NaAuI₆ in P1̄, #2 was studied in PET-OMAD-S (machine-learned potential), where its shear modulus (Hill average) equals 5.74 GPa, its Young's modulus (Hill average) equals 14.48 GPa, its Poisson's ratio (Hill average) equals 0.261, its longitudinal speed of sound in a polycrystal equals 1.893 km/s, its transverse speed of sound in a polycrystal equals 1.076 km/s and its elastic Debye temperature equals 103.2 K.
Within DFT-PBEsol, K₂CaH₄ in I4/mmm, #139 is found to have a shear modulus (Hill average) of 14.72 GPa, a Young's modulus (Hill average) of 35.73 GPa, an elastic constant C11 of 46.66 GPa, an elastic constant C12 of 6.55 GPa and an elastic constant C13 of 9.72 GPa.
Within EAM (force field), CoNiPt2 in P-6m2 is found to have a shear modulus (Hill average) of 56.37 GPa, a Young's modulus (Hill average) of 156.3 GPa, an elastic constant C11 of 318.0 GPa, an elastic constant C12 of 213.2 GPa, an elastic constant C13 of 178.3 GPa and an elastic constant C33 of 303.8 GPa.
Within PET-OMat-S (machine-learned potential), ScPt₂Ni in I4/mmm, #139 is found to have a shear modulus (Hill average) of 67.63 GPa, a Young's modulus (Hill average) of 179.2 GPa, an elastic constant C11 of 226.4 GPa, an elastic constant C12 of 138.6 GPa, an elastic constant C13 of 143.0 GPa and an elastic constant C33 of 236.2 GPa.
Within MACE-MPA-0 (machine-learned potential), ilmenite-type zinc metastannate in R3̄, #148 is found to have a shear modulus (Hill average) of 38.28 GPa, a Young's modulus (Hill average) of 105.9 GPa, an elastic constant C11 of 265.6 GPa, an elastic constant C12 of 136.2 GPa, an elastic constant C13 of 89.16 GPa and an elastic constant C33 of 217.5 GPa.
Within MACE-MPA-0 (machine-learned potential), HfTa6P4 in P-6m2 (remark: doubtful: the cell is unstable against strain in DFT) is found to have a shear modulus (Hill average) of 80.74 GPa, a Young's modulus (Hill average) of 216.1 GPa, an elastic constant C11 of 314.7 GPa, an elastic constant C12 of 188.1 GPa, an elastic constant C13 of 161.9 GPa and an elastic constant C33 of 347.5 GPa.
Within PET-OMat-S (machine-learned potential), NaLuSe2 in R-3m is found to have a shear modulus (Hill average) of 25.32 GPa, a Young's modulus (Hill average) of 62.62 GPa, an elastic constant C11 of 89.03 GPa, an elastic constant C12 of 24.50 GPa, an elastic constant C13 of 19.60 GPa and an elastic constant C33 of 58.81 GPa.
TiNi₅ in Cmmm, #65 was studied in SevenNet-l3i5 (machine-learned potential), where its shear modulus (Hill average) equals 65.40 GPa, its Young's modulus (Hill average) equals 175.4 GPa, its Poisson's ratio (Hill average) equals 0.341, its longitudinal speed of sound in a polycrystal equals 5.714 km/s, its transverse speed of sound in a polycrystal equals 2.808 km/s and its elastic Debye temperature equals 417.2 K.
Cd₇HgSe₇Te in P3m1, #156 was studied in Stillinger-Weber (force field), where its shear modulus (Hill average) equals 27.17 GPa, its Young's modulus (Hill average) equals 69.23 GPa, its elastic constant C11 equals 88.01 GPa, its elastic constant C12 equals 33.59 GPa, its elastic constant C13 equals 30.54 GPa and its elastic constant C33 equals 94.55 GPa.
Within rVV10, Ni2BrCl3 in P1 (P1 order with 36% unlike pairs) (remark: doubtful: it relaxed to a cell whose proportions differ from the given one's by over 8%) is found to have a shear modulus (Hill average) of 10.06 GPa, a Young's modulus (Hill average) of 26.66 GPa, a highest zone-centre vibration of the computed cell of 344.4 cm⁻¹, an energy relative to the P1 order with 50% unlike pairs of 0.323 meV/atom and a Poisson's ratio (Hill average) of 0.325.
Fe4Pt3Pd in Pmmm was studied in MACE-MPA-0 (machine-learned potential), where its shear modulus (Hill average) equals 83.10 GPa, its Young's modulus (Hill average) equals 218.4 GPa, its Poisson's ratio (Hill average) equals 0.314, its longitudinal speed of sound in a polycrystal equals 4.769 km/s, its transverse speed of sound in a polycrystal equals 2.482 km/s and its elastic Debye temperature equals 342.4 K.
Nb3Pt3Ge2Si in P-62m was studied in PET-OMat-S (machine-learned potential), where its shear modulus (Hill average) equals 72.22 GPa, its Young's modulus (Hill average) equals 193.4 GPa, its Poisson's ratio (Hill average) equals 0.339, its longitudinal speed of sound in a polycrystal equals 4.987 km/s, its transverse speed of sound in a polycrystal equals 2.462 km/s and its elastic Debye temperature equals 326.1 K.
Within DFT-r2SCAN, CaMnF₆ in R3̄, #148 is found to have a shear modulus (Hill average) of 18.39 GPa, a Young's modulus (Hill average) of 42.28 GPa, an elastic constant C11 of 40.66 GPa, an elastic constant C12 of -4.38 GPa, an elastic constant C13 of 17.83 GPa and an elastic constant C33 of 54.80 GPa.
Within PET-OMAD-S (machine-learned potential), TlZnSbBr₆ in P312, #149 is found to have a shear modulus (Hill average) of 5.29 GPa, a Young's modulus (Hill average) of 14.36 GPa, an elastic constant C11 of 33.12 GPa, an elastic constant C12 of 20.18 GPa, an elastic constant C13 of 14.30 GPa and an elastic constant C33 of 14.10 GPa.
CTi₂ in P3̄m1, #164 was studied in SevenNet-0 (machine-learned potential), where its shear modulus (Hill average) equals 59.26 GPa, its Young's modulus (Hill average) equals 153.1 GPa, its elastic constant C11 equals 289.9 GPa, its elastic constant C12 equals 82.04 GPa, its elastic constant C13 equals 60.25 GPa and its elastic constant C33 equals 164.8 GPa.
Within rVV10, C₁₇Fe₅PdO₁₆ in P1̄, #2 is found to have a shear modulus (Hill average) of 4.54 GPa, a Young's modulus (Hill average) of 12.04 GPa and a Poisson's ratio (Hill average) of 0.327.